Compound  Case  Method  Remark  Result
Ru(0001)-p(2×2)-O (θ = 1/4, hcp sites)  intact adsorbed CoCp(CO)2, adsorbate coverage of 0.99 per nm²  r²SCAN on r²SCAN+rVV10 geometries  -  work function with the adsorbate 4.35 eV
O vacancy decorated with H and F near the interface of amorphous Al2O3 on amorphous InGaZnO4  a-InGaZnO4 side of interface 1, d = 2.4 Å  HSE06  one site in one model  net spin moment (charge state 0) 0.00 μB